Calculated properties

At the LAK on r2SCAN geometries level, an O atom (bonded to 3 In and 1 Zn; 3.81 Å from the defect) at an O vacancy holding one H (charge -1; as H on metal; the missing O was bonded to 4 In; nearest metals In at 1.9 Å, In at 2.0 Å, In at 2.5 Å, In at 2.7 Å and Ga at 3.6 Å) in underdense amorphous InGaZnO4 of density 5.53 g/cm³ (remark: such values missed their lab check; a learned potential made the glass; metals trap two of the electrons, and in HSE06 such forms are almost never as stable as charge +1; includes a lasting rearrangement of the glass) shows an electric quadrupole coupling constant C_Q of the O-17 nucleus of 0.97 MHz.